First-principles data

Formula; Space group; Method; Result
LiCePO; P4/nmm; DFT (r2SCAN); "occupation n_5d per Ce atom 1.7; barycentre of the filled part of the Ce 5d band referenced to the valence band edge E_v -4.02 eV; occupation n_4f per Ce atom 1.0; barycentre of the filled part of the Ce 4f band referenced to the valence band edge E_v -1.83 eV; occupation n_3p per P atom 4.1; barycentre of the filled part of the P 3p band referenced to the valence band edge E_v -1.60 eV"
YIrPdGe2; I-4m2; DFT (r2SCAN); "occupation n_4d per Y atom 2.0; occupied Y 4d band center relative to the Fermi level -2.85 eV; occupation n_5d per Ir atom 8.1; occupied Ir 5d band center relative to the Fermi level -3.18 eV; occupation n_4d per Pd atom 9.2; occupied Pd 4d band center relative to the Fermi level -4.09 eV"
La2RuRh3As4; P-4m2; DFT (r2SCAN); "occupation n_5d per La atom 2.2; occupied La 5d band center relative to the Fermi level -2.84 eV; occupation n_4f per La atom 0.2; occupied La 4f band center relative to the Fermi level -2.02 eV; occupation n_4d per Ru atom 7.4; occupied Ru 4d band center relative to the Fermi level -2.46 eV"
Tl2PaTe3; C2/m; r2SCAN+rVV10; "occupation n_5s per Te atom 1.7; barycentre of the filled part of the Te 5s band referenced to the valence band edge E_v -10.89 eV; occupation n_5p per Te atom 4.3; barycentre of the filled part of the Te 5p band referenced to the valence band edge E_v -2.37 eV"
LaAg2CuF8; P-1; r2SCAN+U; "occupation n_4d per Ag atom 9.6; occupied Ag 4d band center relative to the Fermi level -1.85 eV; occupation n_5d per La atom 0.9; occupied La 5d band center relative to the Fermi level -4.51 eV; occupation n_4f per La atom 0.2; occupied La 4f band center relative to the Fermi level -3.59 eV"
La2MgPd4Ga3; P-4m2; DFT (r2SCAN); "occupation n_4s per Ga atom 1.2; occupied Ga 4s band center relative to the Fermi level -6.60 eV; occupation n_4p per Ga atom 2.2; occupied Ga 4p band center relative to the Fermi level -2.60 eV"
Nb3Ga2; P4/mbm; DFT (r2SCAN); "occupation n_4d per Nb atom 4.2; occupied Nb 4d band center relative to the Fermi level -1.87 eV; occupation n_4s per Ga atom 1.0; occupied Ga 4s band center relative to the Fermi level -7.12 eV; occupation n_4p per Ga atom 2.3; occupied Ga 4p band center relative to the Fermi level -2.81 eV"
ReTc2Se4; P1; DFT (r2SCAN); "occupation n_5d per Re atom 5.6; occupied Re 5d band center relative to the Fermi level -4.25 eV; occupation n_4d per Tc atom 5.9; occupied Tc 4d band center relative to the Fermi level -3.85 eV; occupation n_4p per Se atom 4.3; occupied Se 4p band center relative to the Fermi level -4.48 eV"
Cu3SF2; Imm2; DFT (r2SCAN); "occupation n_3d per Cu atom 9.7; occupied Cu 3d band center relative to the Fermi level -1.93 eV; occupation n_3p per S atom 4.8; occupied S 3p band center relative to the Fermi level -5.27 eV; occupation n_2p per F atom 5.7; occupied F 2p band center relative to the Fermi level -5.57 eV"
C8H5F6NO4S2; Fdd2; r2SCAN+rVV10; "occupation n_2p per C atom 2.5; barycentre of the filled part of the C 2p band referenced to the valence band edge E_v -4.50 eV; occupation n_1s per H atom 0.7; barycentre of the filled part of the H 1s band referenced to the valence band edge E_v -4.88 eV; occupation n_2p per O atom 4.7; barycentre of the filled part of the O 2p band referenced to the valence band edge E_v -3.77 eV"
LaYRhGa; Amm2; DFT (r2SCAN); "occupation n_5d per La atom 2.2; occupied La 5d band center relative to the Fermi level -2.02 eV; occupation n_4f per La atom 0.2; occupied La 4f band center relative to the Fermi level -1.79 eV; occupation n_4d per Y atom 1.8; occupied Y 4d band center relative to the Fermi level -1.88 eV"
CeB2O4F; Pbca; r2SCAN+U; "occupation n_2p per O atom 4.9; barycentre of the filled part of the O 2p band referenced to the valence band edge E_v -5.55 eV; occupation n_2p per F atom 5.5; barycentre of the filled part of the F 2p band referenced to the valence band edge E_v -5.30 eV"
Ag3IF2; C2/m; DFT (r2SCAN); "occupation n_4d per Ag atom 9.9; barycentre of the filled part of the Ag 4d band referenced to the valence band edge E_v -2.09 eV; occupation n_5p per I atom 5.3; barycentre of the filled part of the I 5p band referenced to the valence band edge E_v -2.61 eV; occupation n_2p per F atom 5.7; barycentre of the filled part of the F 2p band referenced to the valence band edge E_v -3.62 eV"
K4ScPu3S8; R-3m; r2SCAN+rVV10; "occupation n_3p per S atom 4.8; barycentre of the filled part of the S 3p band referenced to the valence band edge E_v -3.03 eV"
CeIr2Sn2; P4/nmm; DFT (r2SCAN); "occupation n_5d per Ce atom 2.0; occupied Ce 5d band center relative to the Fermi level -2.49 eV; occupation n_4f per Ce atom 1.2; occupied Ce 4f band center relative to the Fermi level -0.40 eV; occupation n_5d per Ir atom 8.2; occupied Ir 5d band center relative to the Fermi level -2.62 eV"
LiEu(SO4)2; P-4n2; DFT (r2SCAN); "occupation n_2p per O atom 4.8; barycentre of the filled part of the O 2p band referenced to the valence band edge E_v -2.73 eV"
BaHf(AsO4)2; P-3; DFT (r2SCAN); "occupation n_4p per As atom 1.2; barycentre of the filled part of the As 4p band referenced to the valence band edge E_v -4.50 eV; occupation n_2p per O atom 5.0; barycentre of the filled part of the O 2p band referenced to the valence band edge E_v -2.15 eV"
PbTi(PO4)2; C2/c; DFT (r2SCAN); "occupation n_3p per P atom 1.0; barycentre of the filled part of the P 3p band referenced to the valence band edge E_v -5.08 eV; occupation n_2p per O atom 5.0; barycentre of the filled part of the O 2p band referenced to the valence band edge E_v -2.83 eV"
C13H9N3O4Se; P-1; r2SCAN+rVV10; "occupation n_2p per N atom 3.0; barycentre of the filled part of the N 2p band referenced to the valence band edge E_v -4.36 eV; occupation n_4p per Se atom 3.1; barycentre of the filled part of the Se 4p band referenced to the valence band edge E_v -3.16 eV"
Mg2NiPdGe2; Ibam; DFT (r2SCAN); "occupation n_3d per Ni atom 8.9; occupied Ni 3d band center relative to the Fermi level -2.09 eV; occupation n_4d per Pd atom 9.4; occupied Pd 4d band center relative to the Fermi level -3.81 eV; occupation n_4s per Ge atom 1.6; occupied Ge 4s band center relative to the Fermi level -8.94 eV"
Li6AsS5I; Cc; DFT (r2SCAN); "occupation n_4s per As atom 1.4; barycentre of the filled part of the As 4s band referenced to the valence band edge E_v -12.56 eV; occupation n_4p per As atom 2.7; occupation n_3p per S atom 5.0; barycentre of the filled part of the S 3p band referenced to the valence band edge E_v -1.39 eV; occupation n_5p per I atom 5.6"
NbFe2Ir; P4/mmm; DFT (r2SCAN); "occupation n_4d per Nb atom 4.4; occupied Nb 4d band center relative to the Fermi level -2.92 eV; occupation n_3d per Fe atom 6.7; occupied Fe 3d band center relative to the Fermi level -2.64 eV; occupation n_5d per Ir atom 8.0; occupied Ir 5d band center relative to the Fermi level -3.56 eV"
KHo(CO3)2; C2/c; DFT (r2SCAN); "occupation n_3p per K atom 6.0; barycentre of the filled part of the K 3p band referenced to the valence band edge E_v -11.41 eV; occupation n_5d per Ho atom 1.2; barycentre of the filled part of the Ho 5d band referenced to the valence band edge E_v -4.18 eV; occupation n_2p per C atom 1.4; barycentre of the filled part of the C 2p band referenced to the valence band edge E_v -5.96 eV"
FrIn5S8; C2/m; DFT (r2SCAN); "occupation n_5s per In atom 0.9; barycentre of the filled part of the In 5s band referenced to the valence band edge E_v -5.48 eV; occupation n_5p per In atom 1.5; occupation n_3p per S atom 4.7; barycentre of the filled part of the S 3p band referenced to the valence band edge E_v -1.79 eV"
Fe11InO16; Cmcm; r2SCAN+U; "occupation n_2p per O atom 5.2; barycentre of the filled part of the O 2p band referenced to the valence band edge E_v -4.45 eV"
Hf7As2P2; Imm2; DFT (r2SCAN); "occupation n_3p per P atom 3.6; occupied P 3p band center relative to the Fermi level -4.53 eV"
Cs6MoP4; P63mc; r2SCAN+rVV10; "occupation n_5p per Cs atom 5.9; barycentre of the filled part of the Cs 5p band referenced to the valence band edge E_v -9.78 eV; occupation n_4d per Mo atom 5.1; occupation n_3p per P atom 4.3; barycentre of the filled part of the P 3p band referenced to the valence band edge E_v -1.52 eV"
Ba3SrI8; I4/mmm; r2SCAN+rVV10; "occupation n_5p per Ba atom 6.0; barycentre of the filled part of the Ba 5p band referenced to the valence band edge E_v -12.43 eV; occupation n_5p per I atom 5.7; barycentre of the filled part of the I 5p band referenced to the valence band edge E_v -1.38 eV"
CsRb6Au2O; P1; DFT (r2SCAN); "occupation n_2p per O atom 5.3; occupied O 2p band center relative to the Fermi level -1.76 eV"
Sr6Bi2ON; Fm-3m; r2SCAN+rVV10; "occupation n_6s per Bi atom 1.8; occupied Bi 6s band center relative to the Fermi level -11.68 eV; occupation n_6p per Bi atom 4.8; occupied Bi 6p band center relative to the Fermi level -3.22 eV; occupation n_2p per O atom 5.4; occupied O 2p band center relative to the Fermi level -5.15 eV"
ZrFeCoGe2; I-4m2; DFT (r2SCAN); "occupation n_4d per Zr atom 3.2; occupied Zr 4d band center relative to the Fermi level -2.58 eV; occupation n_3d per Fe atom 6.7; occupied Fe 3d band center relative to the Fermi level -3.22 eV; occupation n_3d per Co atom 7.9; occupied Co 3d band center relative to the Fermi level -2.47 eV"
CoIrTe6; R-3; DFT (r2SCAN); "occupation n_5p per Te atom 4.1; occupied Te 5p band center relative to the Fermi level -3.48 eV"